{"compound": "orthorhombic YCoSi", "space_group": "#62", "method": "DFT (r2SCAN)", "Y 4d electron count per atom (filled states)": 2.3, "barycentre of the filled part of the Y 4d band referenced to the Fermi energy [eV]": -2.47, "Co 3d electron count per atom (filled states)": 7.9, "barycentre of the filled part of the Co 3d band referenced to the Fermi energy [eV]": -1.87, "Si 3p electron count per atom (filled states)": 3.1, "barycentre of the filled part of the Si 3p band referenced to the Fermi energy [eV]": -2.92}
{"compound": "tetragonal Sr₂Pd₃ZnGa₄", "space_group": "#115", "method": "DFT (r2SCAN)", "Pd 4d electron count per atom (filled states)": 9.4, "barycentre of the filled part of the Pd 4d band referenced to the Fermi energy [eV]": -3.37, "Zn 3d electron count per atom (filled states)": 9.9, "barycentre of the filled part of the Zn 3d band referenced to the Fermi energy [eV]": -7.53, "Ga 4s electron count per atom (filled states)": 1.4, "barycentre of the filled part of the Ga 4s band referenced to the Fermi energy [eV]": -6.35}
{"compound": "Au2Zn8Ga", "space_group": "C2/m", "method": "DFT (r2SCAN)", "Ga 4p electron count per atom (filled states)": 3.3, "barycentre of the filled part of the Ga 4p band referenced to the Fermi energy [eV]": -3.82}
{"compound": "tetragonal ZrNi₂P₂", "space_group": "#139", "method": "DFT (r2SCAN)", "Zr 4d electron count per atom (filled states)": 3.3, "barycentre of the filled part of the Zr 4d band referenced to the Fermi energy [eV]": -3.58, "Ni 3d electron count per atom (filled states)": 8.9, "barycentre of the filled part of the Ni 3d band referenced to the Fermi energy [eV]": -3.10, "P 3p electron count per atom (filled states)": 3.7, "barycentre of the filled part of the P 3p band referenced to the Fermi energy [eV]": -6.28}
{"compound": "trigonal CaRhIrP₂", "space_group": "#154", "method": "DFT (r2SCAN)", "Rh 4d electron count per atom (filled states)": 8.3, "occupied Rh 4d band centre relative to the VBM [eV]": -3.34, "Ir 5d electron count per atom (filled states)": 8.1, "occupied Ir 5d band centre relative to the VBM [eV]": -3.80, "P 3p electron count per atom (filled states)": 3.7, "occupied P 3p band centre relative to the VBM [eV]": -4.72}
{"compound": "orthorhombic Ca₂Co₅Ge₄", "space_group": "#69", "method": "DFT (r2SCAN)", "Co 3d electron count per atom (filled states)": 8.0, "barycentre of the filled part of the Co 3d band referenced to the Fermi energy [eV]": -1.96, "Ge 4s electron count per atom (filled states)": 1.5, "barycentre of the filled part of the Ge 4s band referenced to the Fermi energy [eV]": -9.33, "Ge 4p electron count per atom (filled states)": 3.2, "barycentre of the filled part of the Ge 4p band referenced to the Fermi energy [eV]": -3.66}
{"compound": "SrCrIrO6", "space_group": "P312", "method": "DFT (r2SCAN)", "Cr 3d electron count per atom (filled states)": 3.9, "occupied Cr 3d band centre relative to the VBM [eV]": -3.22, "Ir 5d electron count per atom (filled states)": 6.1, "occupied Ir 5d band centre relative to the VBM [eV]": -4.97, "O 2p electron count per atom (filled states)": 4.9, "occupied O 2p band centre relative to the VBM [eV]": -3.62}
{"compound": "PtIn", "space_group": "P63/mmc", "method": "DFT (r2SCAN)", "Pt 5d electron count per atom (filled states)": 9.0, "barycentre of the filled part of the Pt 5d band referenced to the Fermi energy [eV]": -3.17, "In 5s electron count per atom (filled states)": 1.2, "barycentre of the filled part of the In 5s band referenced to the Fermi energy [eV]": -5.62, "In 5p electron count per atom (filled states)": 1.8, "barycentre of the filled part of the In 5p band referenced to the Fermi energy [eV]": -3.68}
{"compound": "monoclinic Ba₇Sr₅", "space_group": "#12", "method": "DFT (r2SCAN)", "Ba 5p electron count per atom (filled states)": 6.0, "barycentre of the filled part of the Ba 5p band referenced to the Fermi energy [eV]": -14.64}
{"compound": "monoclinic Y₂NiPdO₆", "space_group": "#12", "method": "r2SCAN+U", "O 2p electron count per atom (filled states)": 5.0, "occupied O 2p band centre relative to the VBM [eV]": -2.95}
{"compound": "tetragonal Ca₃LaGa₄", "space_group": "#123", "method": "DFT (r2SCAN)", "La 5d electron count per atom (filled states)": 2.4, "barycentre of the filled part of the La 5d band referenced to the Fermi energy [eV]": -2.27, "La 4f electron count per atom (filled states)": 0.2, "barycentre of the filled part of the La 4f band referenced to the Fermi energy [eV]": -0.97, "Ga 4s electron count per atom (filled states)": 1.5, "barycentre of the filled part of the Ga 4s band referenced to the Fermi energy [eV]": -5.95}
{"compound": "monoclinic LiPtF₅", "space_group": "#15", "method": "DFT (r2SCAN)", "Pt 5d electron count per atom (filled states)": 7.3, "occupied Pt 5d band centre relative to the VBM [eV]": -3.56, "F 2p electron count per atom (filled states)": 5.6, "occupied F 2p band centre relative to the VBM [eV]": -3.60}
{"compound": "monoclinic Y₄Ni₄Al", "space_group": "#12", "method": "DFT (r2SCAN)", "Y 4d electron count per atom (filled states)": 2.1, "barycentre of the filled part of the Y 4d band referenced to the Fermi energy [eV]": -2.04, "Ni 3d electron count per atom (filled states)": 8.9, "barycentre of the filled part of the Ni 3d band referenced to the Fermi energy [eV]": -1.99, "Al 3p electron count per atom (filled states)": 2.5, "barycentre of the filled part of the Al 3p band referenced to the Fermi energy [eV]": -2.63}
{"compound": "orthorhombic SbO₂(OH)", "space_group": "#43", "method": "DFT (r2SCAN)", "H 1s electron count per atom (filled states)": 0.3, "occupied H 1s band centre relative to the VBM [eV]": -6.79}
{"compound": "orthorhombic Y₃Sc₂Zn₃", "space_group": "#71", "method": "DFT (r2SCAN)", "Y 4d electron count per atom (filled states)": 2.4, "barycentre of the filled part of the Y 4d band referenced to the Fermi energy [eV]": -1.56, "Sc 3d electron count per atom (filled states)": 1.9, "barycentre of the filled part of the Sc 3d band referenced to the Fermi energy [eV]": -0.81, "Zn 3d electron count per atom (filled states)": 9.9, "barycentre of the filled part of the Zn 3d band referenced to the Fermi energy [eV]": -7.14}
{"compound": "BaY2AgAu2In3", "space_group": "Amm2", "method": "DFT (r2SCAN)", "Ba 5p electron count per atom (filled states)": 5.9, "barycentre of the filled part of the Ba 5p band referenced to the Fermi energy [eV]": -13.46, "Y 4d electron count per atom (filled states)": 2.0, "barycentre of the filled part of the Y 4d band referenced to the Fermi energy [eV]": -2.37, "Ag 4d electron count per atom (filled states)": 9.7, "barycentre of the filled part of the Ag 4d band referenced to the Fermi energy [eV]": -5.40}